First-principles data

At the r²SCAN+rVV10 level, bare Cu(100) following fluorine adsorption, 23.7 × 10¹⁴ cm⁻² F added (1.01 nm² surface cell) (remark: a rebuilt layer, which a real surface needn't reach; from a provisional projection) shows an avg. F-Cu ICOHP (added F bonded to 3 Cu, ≥1 of them over 0.6 Å above it) of -1.16 eV and a F–Cu bond order ⟨ICOBI⟩ for added F with 3-fold Cu coordination and at least one bonded Cu more than 0.6 Å above it of 0.13.